Formula; Space group; Case; Theory; Remark; Result
gaseous Ir(EtCp)(C2H4)2⁻; -; doublet, anion of: (ethylcyclopentadienyl)bis(ethylene)iridium; ωB97X-D3(BJ); the ion is at best metastable; ZPE correction 6.689 eV
the gas-phase dissociative ionization e⁻ + CoH(CO)2 → CoH(CO)⁺ + CO + 2 e⁻; -; -; ωB97M-V//ωB97X-D3(BJ); "not checked against measurements; a ground state's spin is unsure"; 0 K thermochemical threshold energy 8.90 eV
dissociative electron capture by gaseous HfF₃(NH₂) to give HfF₂(NH₂)⁻ and atomic fluorine; -; -; PBE0-D3(BJ)//ωB97X-D3(BJ); not checked against measurements; 0 K thermochemical threshold energy 6.06 eV
amorphous In-Zn-O with In:Zn = 1:2; -; "H atom (of a hydroxyl; nearest O at 0.989 and 1.83 Å; its O has Zn at 1.99 Å (which has 4 O), Zn at 2.13 Å (4 O), In at 2.29 Å (6 O)) at interstitial H (charge +1; as a hydroxyl; nearest metals Zn at 2.5 Å, Zn at 2.5 Å, In at 2.7 Å, In at 2.9 Å and Zn at 3.1 Å)"; HSE06 on r2SCAN geometries; "such values missed their lab check, which had only other elements; a learned potential made the glass; includes a lasting rearrangement of the glass"; "electric quadrupole coupling constant C_Q of the ²H nucleus 0.224 MHz; quadrupole asymmetry parameter η 0.05"
amorphous SiOCN with 11% H (modelled as Si40O40N18C10H14); -; reaction Si-N + H2 → Si-H + H-N of one molecule with one Si-N bond, at one 1.75 Å bond picked for a low product, with the attacked Si bonded to 2 O and 2 N, and the leaving N to 3 Si at angles of 125° and 126° to the bond; r2SCAN+rVV10; "this method missed its lab check on reaction energies; the glass is a bond-switching model"; "Gibbs free energy of reaction at 25 °C with each gas at 1 bar 0.30 eV; Gibbs free energy of reaction at 400 °C with each gas at 1 bar 0.78 eV; Gibbs free energy of reaction at 900 °C with each gas at 1 bar 1.43 eV"
Ru; P6₃/mmc; N adatom on the (0001) surface, hcp-hollow adsorption of N at the close-packed B ledge (triangular riser), binding to 1 Ru at its foot and 2 in the terrace, line density 1/(8.1 Å), unreconstructed (01-19) vicinal face, terraces of mean width 10.5 Å bounded alternately by A and B ledges; RPBE on rescaled PBEsol geometries; not checked against measurements; relative energy ΔE with respect to the most favorable terrace site 0.50 eV
reactant complex of the gas-phase reaction CoCp(CO) + SiH3NHSiH3 → CoH(N(SiH3)2)Cp(CO); -; "triplet; second reactant: a molecular model of an imide bridge; surface modeled: silicon nitride"; ωB97M-V//ωB97X-D3(BJ); not checked against measurements; ΔH(298 K) relative to separated reactants -40.9 kJ/mol
(101) surface of α-cristobalite SiO₂ with 4.9 Q³ silanols/nm²; -; "band of the C-C stretch of CH bonded to two C and Hf (mixed with the bend of CH bonded to two C and Hf; the highest in wavenumber of 3 such; 2 modes per cell) at the reacting site after the step O-H* + Hf(MeCp)2Me(OMe) → O-Hf(MeCp)2(OMe)* + CH4, simulation cell of 1.6 nm²"; r2SCAN+rVV10; the product may have lower forms; "average length of the bonds undergoing the stretching vibration 1.415 Å; Cartesian force constant of the bonded pair projected onto the bond axis 28.6 eV/Å²; contribution of the assigned motion to the band 38 %"
180° polarization domain wall on (31-40) in wurtzite-structure AlN; -; IDB* model, kink interval 3½ cells, step mechanism: kink motion, biaxial strain (in the plane perpendicular to the polarization axis): -1%; r2SCAN+rVV10; -; "mean bond distance around Al atoms in the domain interior 1.879 Å; mean bond length dav of Al in the domain-wall layer 1.872 Å; mean bond length about Al atoms at the energy maximum along the wall-migration path 1.870 Å"
reduced-density amorphous InGaZnO₄ (ρ = 5.24 g cm⁻³); -; O atom (of those within 4 Å) whose 1s level changes most at interstitial H (charge -1); HSE06 ΔSCF on r2SCAN geometries; "not checked against measurements; a learned potential made the glass; without the cell's charged background, about 0.2 eV higher per unit of positive charge; some sites aren't minima in HSE06; some sites include a lasting rearrangement of the glass; most sites probably have a lower form"; "O 1s BE shift vs. the defect-free film's O mean (average of the 4 sites with 1 In, 1 Ga, and 1 Zn nearest neighbors) -0.45 eV; O 1s BE shift vs. the defect-free film's O mean (average of the 3 sites with 1 In, 1 Ga, and 2 Zn nearest neighbors) -0.31 eV"
third TS in the Ge-Si bond-breaking reaction between HF₂⁻(aq) and the SiGe model cluster Ge(SiH₃)(OH)₂-SiH₃; -; "1 further explicit water, etchant at 1 mol/L, associative path; at this point: 3 H transfers"; B3LYP-D4/C-PCM; -; "Ge-Si bond distance (bond to the leaving group) 4.083 Å; imaginary frequency (absolute value) 1071 cm^-1"
SiH₃(NiPr₂) on the Si(100)-(2×1):F surface, one F on every dimer atom; -; molecular adsorption, coverage 0.85 nm⁻²; r2SCAN+rVV10; "not checked against measurements; at best metastable, as a reacted form is lower in r2SCAN+rVV10"; adsorption energy, negative when adsorption is favourable -0.57 eV
SiCl₃OCH(CH₃)₂(a) → SiCl₂OCH(CH₃)₂(a) + Cl(a) on the Si-terminated (111) face of TiSi₂, Strukturbericht C54; -; -; optB88-vdW//rev-vdW-DF2; the same calculation in rev-vdW-DF2 missed its lab check; "Ea from the adsorbed reactant 0.75 eV; transition-state energy referenced to the vapor-phase reactant 0.01 eV"
zincblende AlP; -; Oᵢ defect, charge state -2; hybrid DFT (HSE06); -; diagonal element of the isotropic on-site force-constant matrix of O 11.3 eV/Å²
amorphous mixed oxide of indium, gallium and zinc in the atomic proportions 2:1:1; -; "In atom (with a share of the trapped electrons; neighbours O at 2.08, 2.23, 2.24 and 2.28 Å; nearest metal In at 2.78 Å; 2.01 Å from the defect) at an O vacancy holding one H (charge -1; as H on metal; the missing O was bonded to 3 In and 1 Zn; nearest metals In at 2.0 Å, In at 2.1 Å, Zn at 2.3 Å, In at 2.5 Å and Zn at 3.3 Å)"; LAK ΔSCF on r2SCAN geometries; "not checked against measurements; a learned potential made the glass; it may ionize in a larger cell; metals trap two of the electrons, and in HSE06 such forms are almost never as stable as charge +1; includes a lasting rearrangement of the glass; without the cell's charged background, about 0.2 eV higher per unit of positive charge"; In 3d binding energy relative to the average for indium in the defect-free film -0.43 eV
reconstructed hydroxylated (0001) surface of hexagonal La₂O₃, carrying OH groups, following adsorption of 0.8 HCl per nm²; -; reaction HCl(g) → HCl(surface, split or whole), cell area 1.20 nm²; HSE06//r2SCAN+rVV10; not checked against measurements; coverage-averaged reaction energy, 0 → this coverage -2.30 eV
gas-phase reaction GaPhCl2 → GaCl2 + Ph; -; -; a collision-limit estimate on CCSD(T)//PBE0-D3(BJ); not checked against measurements; "upper-limit estimate of log10(k∞ / s⁻¹) at T = 200 °C -20.9; upper-limit estimate of log10(k∞ / s⁻¹) at T = 300 °C -13.8; upper-limit estimate of log10(k∞ / s⁻¹) at T = 400 °C -8.8"
amorphous mixed oxide of indium, gallium and zinc in the atomic proportions 4:1:1; -; "O atom (bonded to 2 In, 1 Ga and 1 Zn; 3.30 Å from the defect) at interstitial H (charge +1; as a hydroxyl; nearest metals Ga at 2.4 Å, In at 2.6 Å, In at 2.6 Å, In at 2.9 Å and Ga at 3.2 Å)"; LAK on r2SCAN geometries; "such values missed their lab check; a learned potential made the glass"; electric quadrupole coupling constant C_Q of the O-17 nucleus 1.49 MHz
RuAl(110) with 1.0 F per nm² on its terrace; -; etch step *AlF + *F → AlF2(g) (the Al is an adatom, and takes F from the terrace), 1.00 nm² cell; r2SCAN+rVV10; "not checked against measurements; r2SCAN+rVV10's magnetism here may be an artefact; the open-shell product is less sure"; effective activation energy Ea,eff (largest uphill climb from any state to a later one, desorption included) 3.41 eV
a-HfO₂ with a surface OH coverage of 6.7 per nm²; -; "dichlorobis(cyclopentadienyl)hafnium adsorbed on a full inhibitor layer of acetylacetone (enol) (bound by Hacac + OH* → C5H7O2* + H2O; 3.3 per nm²), less one molecule per cell,, lateral cell area 1.19 nm², under 10 Pa of gas"; transition-state theory on ωB97M-V//r2SCAN+rVV10; "not checked against measurements; one patch of a glass that a learned potential made; with estimated vibrations"; log10 of the equilibrium fractional coverage by the intact molecule at 250 °C, ignoring reactions -7.1
wurtzite Al0.67Sc0.33N with Y on 4.17% of the cation sites; -; stress-free, one quasi-random Al30Sc16Y2N48 cell; DFT (r2SCAN); the same calculation in r2SCAN+rVV10 missed its lab check; "high-frequency dielectric constant perpendicular to the c axis 5.07; extraordinary component of the high-frequency dielectric tensor, E ∥ c 5.28"
Ir(EtCp)(chd) adsorbed on Ir(111) precovered with 1.2 (EtCp) per nm²; -; 1.61 nm² cell, chd: 1,3-cyclohexadiene; r2SCAN+rVV10//rev-vdW-DF2; the same calculation in rev-vdW-DF2 missed its lab check on clean surfaces; "surface binding energy of the adsorbate, Eb (negative if bound) -1.33 eV; coverage-induced change in adsorption energy from the clean surface (positive if weaker) 0.38 eV"
the reaction cyclo[CCH(O)CH2CH2CCHCH2CH]* + O* → cyclo[CCH(O)CH2CH2CCHCHCH]* + OH* on Rh(111); -; -; rev-vdW-DF2; this method missed its lab check; Ea relative to separately adsorbed reactants 1.33 eV
gaseous ScF2; -; name: scandium difluoride; binary-encounter-Bethe (BEB) theory on Hartree-Fock orbitals with an ωB97M-V threshold; "not checked against measurements; Hartree-Fock's electronic state may differ from DFT's"; "Maxwellian electron-impact ionization rate coefficient at Te = 2 eV 5.7e-16 m³/s; Maxwellian electron-impact ionization rate coefficient at Te = 3 eV 2.5e-15 m³/s; Maxwellian electron-impact ionization rate coefficient at Te = 5 eV 1e-14 m³/s; Maxwellian electron-impact ionization rate coefficient at Te = 10 eV 4e-14 m³/s"